{"compound": "Mg2Al4ZrSiN8", "space_group": "P1", "method": "r2SCAN meta-GGA", "computed minimum direct energy gap [eV]": 4.16}
{"compound": "Mo3O5", "space_group": "P-1", "method": "r²SCAN+U", "largest atomic magnetic moment [μ_B]": 1.68, "μ_0M_s [T]": 0.00}
{"compound": "Ge2SiP4", "space_group": "I-42m", "method": "r²SCAN+rVV10", "net magnetization [μ_B/atom]": 0.00}
{"compound": "Pt2CuGa", "space_group": "Pmmn", "method": "r2SCAN meta-GGA", "density [g/cm^3]": 15.57, "atomisation energy per atom [eV atom⁻¹]": 5.00, "DOS at EF [per eV per atom]": 0.29}
{"compound": "Ni3NbO6", "space_group": "P-1", "method": "r²SCAN+U", "net magnetization [μ_B/atom]": 0.05}
{"compound": "ZrMnAu2", "space_group": "C2/m", "method": "r2SCAN meta-GGA", "largest atomic magnetic moment [μ_B]": 3.86, "μ_0M_s [T]": 0.00, "magnitude of the spin polarisation of the Fermi-level density of states [%]": 0.00, "energy of the lowest non-ferromagnetic order relative to the ferromagnetic state [meV per magnetic atom]": -183}
{"compound": "ZnHfN", "space_group": "P4/nmm", "method": "r2SCAN meta-GGA", "E_f [eV atom⁻¹]": -1.03}
{"compound": "Hf2Ti5", "space_group": "R-3m", "system": "(10-17) surface", "method": "GGA-PBEsol", "work function [eV]": 3.33}